Calculated properties

crystal  space group  method  mass density [g/cm^3]  E_hull (compound itself excluded from the hull) [meV per atom]  cohesive energy of the solid [eV/atom]  density of states at the Fermi level [per eV per atom]
AlSi3  #122  r2SCAN  2.13  239  4.16  0.52